First-principles data

| Formula | Space group | Case | Functional | Remark | Result | experiment |
|---|---|---|---|---|---|---|
| zinc-blende GaSb | F-43m | +1.6% biaxial strain in the (111) plane | PET-OMat-S (machine-learned potential) | - | average κ$_{L}$ at 300 K 21.38 W m⁻¹ K⁻¹; κ$_{L}$ perpendicular to c at 300 K 21.02 W m⁻¹ K⁻¹; c-axis lattice thermal conductivity at 300 K 22.09 W m⁻¹ K⁻¹; average κ$_{L}$ at 300 K (isotopically pure) 21.76 W m⁻¹ K⁻¹ | unstrained GaSb (cubic, F-43m): thermal conductivity = 0.35 W/(cm K) (298 K); unstrained GaSb (zincblende, F-43m): thermal conductivity = 33 W/(m K) (298 K), thermal conductivity = 0.33 W/(cm K), or 33 W/(m K) |
| AuC$_{4}$N$_{3}$ | Ima2, #46 | - | DFT-LDA | doubtful: it includes the strain energy of another functional's geometry | ΔH$_{f}$ 0.62 eV per atom | - |
| germanium disulphide | Ibam, #72 | cell parameters taken from SiS$_{2}$ | DFT-LDA | without LO-TO splitting | highest-frequency Γ mode without LO–TO splitting 461 cm^-1 | - |
| YMg$_{2}$ | Fd$\bar{3}$m, #227 | - | mBEEF | - | density of states N(E) averaged over approximately E$_{F}$ ± 0.2 eV 0.969 states/eV per atom | - |
| GaCd$_{2}$LiS$_{4}$ | I$\bar{4}$2m, #121 | - | DFT-LDA | - | lowest zone-center optical phonon frequency (negative if imaginary) 67.07 cm^-1 | - |
| Au$_{2}$MoNb$_{2}$ | I4/mmm, #139 | - | r2SCAN meta-GGA | - | density of states N(E) averaged over approximately E$_{F}$ ± 0.2 eV 0.524 states/eV per atom; isotropically averaged Drude plasma energy 3.772 eV; free-carrier plasma energy in the ab plane 3.519 eV; Drude ħω_p (c-axis component) 4.235 eV; bulk resistivity × MFP, directional mean 15.67 10⁻¹⁶ Ω m²; in-plane ρλ product 17.36 10⁻¹⁶ Ω m² | - |
| WC-type molybdenum monophosphide | - | ε$_{biax}$ = +1.5% in the (0001) plane | DFT (PBEsol) | - | room-temperature resistivity 10.9 μΩ-cm | - |
| Ba2ScSnO6 | Fm-3m | - | r2SCAN meta-GGA | - | density of states N(E) averaged over approximately E$_{F}$ ± 0.2 eV 0.789 states/eV per atom | - |
| SnGe3SeTe3 | Pm | -1.5% biaxial strain in the (001) plane | rVV10 | without LO-TO splitting | highest-frequency Γ mode without LO–TO splitting 191 cm^-1 | - |
| HfTi3C2N2 | Pmmm | - | DFT (PBEsol) | - | room-temperature resistivity 19.5 μΩ-cm | - |
| BaCaBO3F | P-6 | - | PBEsol+U | - | hole effective mass m$_{h}$* harmonically averaged over directions 1.695 m₀ | - |
| Ag2Li2SrP2 | R-3m | - | DFT (PBEsol) | - | incompressibility 62 GPa | - |
| Sc$_{4}$CdC$_{2}$S | P$\bar{6}$m2, #187 | - | DFT (PBEsol) | doubtful | phonon-induced electrical resistivity in the c direction at 300 K 460.4 μΩ-cm | - |
| V$_{2}$Zr$_{4}$CN$_{5}$ | P3m1, #156 | - | r2SCAN meta-GGA | - | ΔH$_{f}$ -1.33 eV per atom | - |
| PbCdF$_{6}$ | R$\bar{3}$, #148 | - | DFT-LDA | - | lowest zone-center optical phonon frequency (negative if imaginary) 57.11 cm^-1 | - |
| Ta2NbRuN4 | Pmm2 | - | r2SCAN meta-GGA | - | ΔH$_{f}$ -0.80 eV per atom | - |